DFT results

formula  symmetry  case  theory  remark  result
reaction MoH2Cp2* → MoHCp2* + H* on Mo(111)  -  -  rev-vdW-DF2  it probably has a faster way to split  transition-state Mo–H bond length for the bond being broken 2.25 Å; magnitude of the TS imaginary frequency with the slab atoms held fixed 363 cm^-1; net adsorbate charge at the transition state from Bader analysis -1.53 e; ZPE correction to E_a,fwd -0.05 eV
the Σ3 (11-1)/(-1-15)[1-10] asymmetric tilt grain boundary in bcc Ta  -  -  PBEsol+SOC + Landauer transport  the same calculation in r2SCAN missed its lab check  Sharvin-corrected specific resistance 0.470 fΩ m²; R̄ (incident from (11-1) grain) 44.7 %; R̄ (incident from (-1-15) grain) 46.3 %; Landauer G/A 0.9685 ×10¹⁵ S/m²
Al_4 supported on bare W₂N(001) with the tetragonal β-Mo₂N structure  -  most stable three-dimensional or standing geometry  DFT-PBEsol  the surface is metastable, as it has a lower form  minimum Al–Al distance within the cluster 2.56 Å; nearest-neighbour distance to surface N 1.99 Å; overall charge state of the cluster from Bader charge analysis 1.95 e; μ_spin(cluster), Hirshfeld 0.0 μB; adhesion energy relative to the free cluster frozen in its supported geometry (positive = bound) 10.25 eV
(101) surface of α-cristobalite SiO₂ with 4.9 Q³ silanols/nm²  -  band of the O-H stretch of weakly hydrogen-bonded OH bonded to Si (2 modes per cell) at the reacting site before the step O-H* + SiPh(OMe)3 → O-SiPh(OMe)2* + MeOH, 1.6 nm² surface cell  rev-vdW-DF2  such values missed their lab check in r2SCAN+rVV10  mean harmonic wavenumber weighted by IR intensity 3539 cm^-1
a-InGaZnO₄ obtained at a quenching rate of 270 K ps⁻¹  -  O atom (bonded to 3 In; 3.28 Å from the defect) at an O vacancy holding one H (charge +1; as H on metal; the missing O was bonded to 2 In and 1 Ga; nearest metals Ga at 1.9 Å, In at 2.1 Å, In at 2.5 Å, Ga at 3.5 Å and In at 3.5 Å)  HSE06 on r²SCAN geometries  such values missed their lab check; a learned potential made the glass  ¹⁷O QCC (C_Q) 4.42 MHz
gas-phase dissociative electron attachment e⁻ + Sn(CH2Ph)Cl3 → Sn(CH2Ph)Cl2 + Cl⁻  -  -  PBE0-D3(BJ)//ωB97X-D3(BJ)  not checked against measurements  0 K thermochemical limit for the reaction 0.05 eV
amorphous In-Ga-Zn oxide (In:Ga:Zn = 4:1:1)  -  O atom (bonded to 3 In and 1 Zn; 3.67 Å from the defect) at an O vacancy holding one H (charge +1; as H on metal; the missing O was bonded to 2 In, 1 Ga and 1 Zn; nearest metals In at 2.1 Å, Ga at 2.1 Å, In at 2.2 Å, Zn at 2.4 Å and Zn at 3.4 Å)  DFT-r2SCAN  not checked against measurements; a learned potential made the glass; without the cell's charged background, about 0.2 eV higher per unit of positive charge; with the core hole its sign may differ  O 1s XPS binding energy shift (initial-state approximation) referenced to the mean of all O sites in the defect-free film 0.07 eV; initial-state chemical shift of the O 1s XPS binding energy from the same atom's defect-free value 0.25 eV
hydroxylated m-HfO₂(-111) with terminal and bridging OH coverages of 2.3 and 2.3 nm⁻²  -  Hf atom (in Br2Hf; bonded to 2 Br, and to 3 O of the surface) of the adsorbed product of the step O-H* + O-HfBr3* → (O)2HfBr2* + HBr (earlier: HfBr4 binds at O-H and loses Br as HBr), surface coverage 0.76 nm⁻²  r²SCAN ΔSCF on r²SCAN+rVV10 geometries  its lab check passed, but had no case like this; its calibration, in a metal, may not carry over; the product may have lower forms; less sure for a transition metal in a compound  Hf 4f7/2 core-level binding energy (CLBE, from the surface's pre-adsorption vacuum level, aligned to one measured peak) 21.24 eV
RuAl  Pm-3m  Re on Al's site  PBEsol + defect scattering theory  not checked against measurements  specific residual resistivity (dilute limit) 5.25 μΩ cm per at.%
decomposition of adsorbed SiCl₂OC(CH₃)(CHC(CH₃)(O)) to adsorbed SiClOC(CH₃)(CHC(CH₃)(O)) and adsorbed Cl on the Ru/Si-terminated (110) face of RuSi in the CsCl structure  -  -  rev-vdW-DF2  not checked against measurements  energy of reaction with all species adsorbed separately 0.48 eV
Rh(211) with adsorbed CCCHO  -  -  r²SCAN+rVV10//rev-vdW-DF2  the same calculation in rev-vdW-DF2 missed its lab check; the slab's lower magnetic state isn't used  ΔE_f (vs. CH₄(g), H₂O(g), H₂(g)) 3.94 eV
a free-standing (011) film of 8 cation layers cut from polar orthorhombic (Pca21) ZrO2  -  polar axis c, with 1 H2O taken up on each face and 1 × (H⁺ taken off on the positive face and H⁺ added on the negative face) per 38 Å² cell  PBEsol on r²SCAN+rVV10 geometries  not checked against measurements; sensitive to the arrangement of H  E_vac(P+ face) − E_vac(P− face) 0.04 eV